When Cu$_5$CdO$_6$ (Cm, no. 8) is calculated with DFT-PBEsol, the mean distance d$_{avg}$ of the 5 nearest atoms from the Cu site is 2.077 Å.
We ran DFT-PBE on Cu$_2$As$_2$S$_3$TeSe$_2$ (Cm, no. 8) and found that its mean distance d$_{avg}$ of the 5 nearest atoms from the Cu site is 2.594 Å.